DFT results

Ni3CuAl2 (Cmmm) by r2SCAN => width of the hyperbolic region 0.00 eV, mean imaginary dielectric constant ε₂ due to interband transitions at wavelengths of 800 to 2500 nm 39
Pt2SrZn2 (P4/nmm) by r2SCAN => width of the hyperbolic region 0.00 eV, mean imaginary dielectric constant ε₂ due to interband transitions at wavelengths of 800 to 2500 nm 36
BaNi2SbSn (P4/nmm) by r2SCAN => width of the hyperbolic region 0.00 eV, mean imaginary dielectric constant ε₂ due to interband transitions at wavelengths of 800 to 2500 nm 24
Cu2HfZn2 (Pmmn) by r2SCAN => width of the hyperbolic region 0.00 eV, mean imaginary dielectric constant ε₂ due to interband transitions at wavelengths of 800 to 2500 nm 37